DFT results

When Ba$_{2}$PbV$_{6}$O$_{18}$ (space group No. 21) is calculated with hybrid DFT (HSE06), the theoretical density is 4.254 g/cm^3, the mean nearest-neighbor separation is 1.781 Å, the lattice constant a is 8.362 Å, the b-axis length is 12.69 Å, the cell parameter along the c axis is 7.912 Å and the mean bond length at the Ba site for 8-fold coordination is 2.833 Å.

We ran DFT (r2SCAN) on Ti$_{2}$GaP (space group No. 63) and found that its theoretical density is 5.108 g/cm^3, its mean nearest-neighbor separation is 2.417 Å, its lattice constant a is 3.631 Å, its b-axis length is 19.38 Å, its cell parameter along the c axis is 3.631 Å and its d$_{avg}$ (Ti site to first-shell neighbours) is 2.603 Å.

We ran DFT (r2SCAN) on Ba2CuPdGe6 (space group Amm2) and found that its theoretical density is 6.801 g/cm^3, its mean nearest-neighbor separation is 2.710 Å, its lattice constant a is 6.466 Å, its b-axis length is 6.450 Å, its cell parameter along the c axis is 10.31 Å and its Pd-site bond length averaged over the 5 nearest neighbours is 2.556 Å.

When BaSr4N2O2 (space group C2/m) is calculated with DFT (r2SCAN), the theoretical density is 4.650 g/cm^3, the mean nearest-neighbor separation is 2.517 Å, the lattice constant a is 13.04 Å, the b-axis length is 4.611 Å, the cell angle beta (conventional cell) is 128.1 degrees and the O-site bond length averaged over the 7 nearest neighbours is 2.834 Å.

When WTi$_{2}$C$_{3}$ (space group No. 8) is calculated with DFT (r2SCAN), the theoretical density is 8.198 g/cm^3, the mean nearest-neighbor separation is 2.146 Å, the lattice constant a is 7.359 Å, the b-axis length is 2.975 Å, the cell parameter along the c axis is 6.022 Å and the cell angle beta (conventional cell) is 104.2 degrees.

When Au$_{3}$Zn (space group No. 187) is calculated with DFT (r2SCAN), the theoretical density is 16.24 g/cm^3, the mean nearest-neighbor separation is 2.738 Å, the lattice constant a is 2.943 Å, the cell parameter along the c axis is 8.947 Å and the Au-site bond length averaged over the 12 nearest neighbours is 2.900 Å.

We ran DFT (r2SCAN) on KInSe$_{2}$ (space group No. 119) and found that its theoretical density is 4.370 g/cm^3, its mean nearest-neighbor separation is 2.825 Å, its lattice constant a is 4.058 Å, its cell parameter along the c axis is 14.40 Å and its Se-site bond length averaged over the 2 nearest neighbours is 2.609 Å.

Experimentally, CoB (orthorhombic, Pnma) has a density of 7.25 g/cm³. When CoB (space group No. 63) is calculated with DFT (r2SCAN), the theoretical density is 7.585 g/cm^3, the mean nearest-neighbor separation is 1.944 Å, the lattice constant a is 2.841 Å, the b-axis length is 7.134 Å, the cell parameter along the c axis is 3.014 Å and the Co-site bond length averaged over the 7 nearest neighbours is 2.099 Å.